Calculated properties

Compound  Case  Theory  Remark  Outward kinetic energy left to the AlF2 once it has escaped (estimated after a recoil of 17.78 eV) [eV]  Outward kinetic energy left to the AlF once it has escaped (estimated after a recoil of 18.76 eV) [eV]
fluorinated α-Al2O3(0001), with 15.3 bridging F per nm², then modified (O replaced by 2 F: 0.7 per nm²)  recoil ejection of AlF from the surface, AlF launched as a whole along the outward normal, its Al having 3 bonds to surface F and lying 1.63 Å below the outermost atom, 1.37 nm² surface cell, T = 0 K  r2SCAN molecular dynamics  not checked against measurements  0.15  1.55